DFT results

- La2Ni3CuP4 (No. 115): a learned potential, at 300 K with vibrations, on a structure that the potential relaxed and DFT didn't MLIP atomic volume at 300 K with phonon contributions 15.73 Å³ per atom
- Ba2Cu3Ag (No. 187): r²SCAN mean atomic volume 29 Å³ per atom
- CuBe (No. 221), (110) surface: RPBE DFT (RPBE) adsorption energy for O* -1.04 eV
- InSn2Ta3O10 (No. 123): r²SCAN ΔHf -2.3 eV atom⁻¹